{"compound": "parallel bilayer of PtS2 on GaS midway between AbbA BcA and AbbA CaB stacking", "system": "stacking written from the bottom layer up, anion sites capitalized, lattice mismatch fully accommodated by strain", "method": "optB86b-vdW", "remark": "not checked against measurements; sensitive to the choice of valence shells", "energy relative to AbbA BcA stacking [meV per unit cell]": 19.24, "interlayer spacing between the facing atomic planes [Å]": 3.115}
{"compound": "parallel bilayer of CdI2-type CaCl2 on InSe in AbbA CaB stacking", "system": "stacking written from the bottom layer up, anion sites capitalized, lattice mismatch fully accommodated by strain", "method": "HSE06-D3(BJ) on r²SCAN+rVV10 geometries", "remark": "not checked against measurements; sensitive to the layer spacing, which this method didn't relax", "energy relative to AbbA BcA stacking [meV per unit cell]": -8.25}
{"compound": "parallel two-layer stack with InSe (AbbA sites) below and CdBr2 (CaB sites) above", "system": "stacking written from the bottom layer up, anion sites capitalized, lattice mismatch fully accommodated by strain", "method": "rev-vdW-DF2", "remark": "not checked against measurements; sensitive to the choice of valence shells", "energy relative to AbbA BcA stacking [meV per unit cell]": -0.59, "interlayer spacing between the facing atomic planes [Å]": 3.096}